Simulation summary

With r2SCAN, we obtain for polar orthorhombic zirconia (+2.4% shear strain between [001] and [010]) an average nearest-neighbor distance ⟨d_NN⟩ of 2.068 Å, a minimum first-shell coordination distance d_min of Zr of 2.031 Å and a d_max from Zr to its first coordination shell of 2.287 Å. With PBEsol, we obtain for La2S2HF (space group P-6m2) a static ε_r of 17.2.